Simulation summary

Crystal, Space group, Theory, Remark, Bulk-to-shear modulus ratio, Longitudinal elastic wave velocity (v_l) [km s⁻¹], Transverse speed of sound [km s⁻¹], Mean sound speed [km s⁻¹], T_D [K], κ_min [W/(m K)]
Sc2Ni3Ga, P63/mmc, r2SCAN, "metallic, and in good metals electrons carry most of the heat", 2.10, 5.94, 3.20, 3.58, 440, 1.2
Zn2WO4, C2/c, r2SCAN+U, -, 2.04, 4.77, 2.60, 2.90, 363, 0.98
LiMnF4·H2O, Pnma, r2SCAN+U, -, 1.59, 5.53, 3.24, 3.59, 499, 1.5
ordered Mg0.5Hg0.5S, Cm, r2SCAN, -, 3.33, 4.07, 1.88, 2.12, 218, 0.52
BaSrAsI, R3m, r2SCAN+rVV10, -, 1.68, 3.36, 1.94, 2.15, 190, 0.35
CoV3(PO4)6, P1, r2SCAN+U, -, 1.48, 6.21, 3.71, 4.10, 525, 1.4
AgAlCr4S8, F-43m, r2SCAN, -, 2.45, 6.06, 3.12, 3.49, 394, 0.98
Ag2Ga2TeSe3, C2, r2SCAN+rVV10, -, 3.59, 3.65, 1.64, 1.85, 187, 0.44
LaPtGa5, P4/mmm, r2SCAN, "metallic, and in good metals electrons carry most of the heat", 1.78, 4.26, 2.41, 2.68, 295, 0.69
Ti2Co2Cu2GaAl, P-4m2, r2SCAN, "metallic, and in good metals electrons carry most of the heat", 1.90, 6.12, 3.41, 3.79, 481, 1.3
Mg2ZnMoO6, R3, r2SCAN, -, 1.53, 5.90, 3.49, 3.86, 519, 1.5
Tl2BaO2, R-3m, r2SCAN+rVV10, -, 2.52, 2.60, 1.33, 1.49, 157, 0.37
Y5Rh4Sn, P4/mmm, r2SCAN, "metallic, and in good metals electrons carry most of the heat", 2.68, 4.37, 2.18, 2.45, 263, 0.63
NaLa2IrO6, P21/c, r2SCAN, -, 2.27, 4.98, 2.63, 2.94, 368, 1.0
Zn5Al4, I4/mmm, r2SCAN, "metallic, and in good metals electrons carry most of the heat", 3.03, 4.97, 2.38, 2.68, 322, 0.88
NaInCr2O8·2H2O, C2/m, r2SCAN, -, 2.16, 4.70, 2.52, 2.81, 372, 1.1